| crystal | system | theory | remark | harmonic O-H stretching frequency [cm⁻¹] | length of the O–H bond [Å] | H Bader charge [e] |
|---|---|---|---|---|---|---|
| hydrogen interstitial (H_i) in a-In-Ga-Mg-O with In:Ga:Mg = 1:1:1 | charge +1, hydroxyl O bonded to Mg at 2.04 Å and In at 2.19 and 2.51 Å, next O at 2.0 Å from H | r²SCAN | a learned potential made the glass; this method's wavenumbers just missed their lab check | 3498 | 0.978 | 0.58 |